In2Ga3AlAs6 in Pc by HSE06 -> calculated band gap 1.3 eV
SnCe7O16 in #225 by r2SCAN -> calculated band gap 1.9 eV
ZnBa3O4 in #123 by HSE06 -> calculated band gap 3.3 eV
Al3Y5Sr3Ba4SiO18N2 in #6 by HSE06 -> calculated band gap 3.8 eV
OsSc2Si2 in #12 by r2SCAN -> calculated band gap 0.0 eV
Ga27As25N2 in #1 by HSE06 -> calculated band gap 0.8 eV
W2SeS3 in #64 by r2SCAN+rVV10 -> calculated band gap 1.1 eV
CoFeSc in #74 by r2SCAN -> calculated band gap 0.0 eV